{"compound": "trigonal molybdenum chromium nitride (Mo3CrN4)", "space_group": "P-3m1", "system": "V_{Mo}[0] defect (site 1 of 2), cell size N_atoms = 32", "method": "PBEsol+U", "near-Fermi-level density of states (DOS, window half-width ≈ 0.4 eV) [states/eV per atom]": 0.336, "spin polarization around the Fermi energy [%]": -0.91, "net μ_spin per cell [μB]": 11.8, "largest local magnetic moment (spin contribution) [μB]": 2.950}
{"compound": "cubic Cu-Ni compound Cu3Ni", "space_group": "Pm-3m", "method": "DFT (PBE)", "volume [A^3/atom]": 12}
{"compound": "orthorhombic Mg-Ag compound MgAg2", "space_group": "Immm", "method": "DFT-LDA", "bulk elastic modulus [GPa]": 99}
{"compound": "orthorhombic Ta2NbCN2(010) slab", "space_group": "Amm2", "system": "4.6 Å thick film", "method": "DFT (PBE)", "near-Fermi-level density of states (DOS, window half-width ≈ 0.2 eV) [states/eV per atom]": 1.014}
{"compound": "rhombohedral CdGeSe3", "space_group": "R3m", "system": "atomically thin sheet, number of layers: 2", "method": "DFT (r2SCAN)", "near-Fermi-level density of states (DOS, window half-width ≈ 0.2 eV) [states/eV per atom]": 0.525}
{"compound": "monoclinic Sc-Ta-Nb-Re compound ScTa2NbRe2", "space_group": "Cm", "method": "DFT (PBE)", "ΔEf [eV/atom]": -0.2}
{"compound": "monoclinic Ga3Al4P2As5", "space_group": "Cm", "method": "DFT (PBEsol)", "bulk elastic modulus [GPa]": 75}
{"compound": "Al4P3As", "space_group": "R3m", "system": "(11-20) surface, 9.8 Å film", "method": "DFT (r2SCAN)", "ionization potential [eV]": 5.9}
{"compound": "rhombohedral aluminum indium gallium oxide (AlInGa2O6)", "space_group": "R3", "method": "DFT (r2SCAN)", "electron band mass [m_e]": 0.27}
{"compound": "trigonal indium gallium aluminum antimonide (InGaAl2Sb4)", "space_group": "P3m1", "system": "V_{In}[0] defect, 32-atom supercell, referenced to the pure elements", "method": "DFT (PBE)", "remark": "doubtful", "energy of formation [eV]": 1.7}
{"compound": "BeCl2", "space_group": "P-3m1", "system": "sheet, 1 layer", "method": "HSE06@PBE", "computed lowest direct bandgap [eV]": 7.731}
{"compound": "rhombohedral elemental antimony", "space_group": "R-3m", "method": "rSCAN", "remark": "doubtful", "near-Fermi-level density of states (DOS, window half-width ≈ 0.4 eV) [states/eV per atom]": 0.139}
{"compound": "tetragonal titanium vanadium oxide (TiVO4)", "space_group": "P-421m", "system": "(100) facet, 9.1 Å thick film", "method": "PW91", "magnetization M [μ_B/atom]": 0.2}
{"compound": "hexagonal TiGeO4", "space_group": "P63mc", "method": "rigid-ion Morse (force field)", "volume [A^3/atom]": 22}
{"compound": "tetragonal Pd4S (tetrapalladium sulfide)", "space_group": "P-421c", "system": "P_{S} defect, sublattice concentration 1/8", "method": "r2SCAN+SOC", "near-Fermi-level density of states (DOS, window half-width ≈ 0.4 eV) [states/eV per atom]": 0.548}
{"compound": "C15 ZrV2", "method": "RPBE", "near-Fermi-level density of states (DOS, window half-width ≈ 0.4 eV) [states/eV per atom]": 1.821}
{"compound": "orthorhombic hafnium titanium silicide (HfTi3Si8)", "space_group": "Amm2", "system": "In_{Si} defect (next to 2 Hf, 6 Si and 4 Ti), 6.25% In doping", "method": "DFT-LDA", "near-Fermi-level density of states (DOS, window half-width ≈ 0.4 eV) [states/eV per atom]": 0.299}
{"compound": "monoclinic titanium palladium silicide (TiPdSi2)", "space_group": "P21/m", "system": "(010) facet, 3.5 Å thick film", "method": "DFT (PBE)", "remark": "doubtful: it includes the strain energy of another functional's geometry", "E_surf [J/m2]": 1.3}
{"compound": "Hf2Sn2Se3STe4", "system": "sheet", "method": "DFT (PBE)", "average nearest-neighbor distance [Å]": 2.721, "out-of-plane distance between the outermost atoms [Å]": 3.722, "length of lattice vector a [Å]": 7.718, "b-axis lattice constant [Å]": 13.82, "mean nearest-neighbour (NN) distance of selenium for a coordination number of 3 [Å]": 2.747, "mean nearest-neighbour (NN) distance of sulfur for a coordination number of 3 [Å]": 2.619}
{"compound": "orthorhombic bismuth triselenide", "measured": "Bi2Se3 (R-3m): band gap = 0.29 eV", "method": "HSE06@PBE", "computed band gap [eV]": 1.5}
{"compound": "rhombohedral MoSeTe", "space_group": "R3m", "system": "atomically thin sheet, number of layers: 4", "method": "optB86b-vdW", "remark": "doubtful", "electron work function [eV]": 5.6}
{"compound": "InP (indium(III) phosphide)", "system": "(110) facet, 4.2 Å thick film", "measured": "bulk InP (F-43m): band gap = 1.35 eV (300 K)", "method": "HSE06@PBE", "computed band gap [eV]": 2.4}
{"compound": "rhombohedral PbSnSSe(11-20) slab", "space_group": "R3m", "system": "8.5 Å thick film", "method": "DFT (PBE)", "computed band gap [eV]": 1.1}
{"compound": "PbSnS2", "space_group": "R-3m", "system": "(10-10) surface, 4.8 Å film", "measured": "bulk PbSnS2 (Pnma): optical gap = 1.05 eV", "method": "HSE06@PBE", "computed band gap [eV]": 1.4}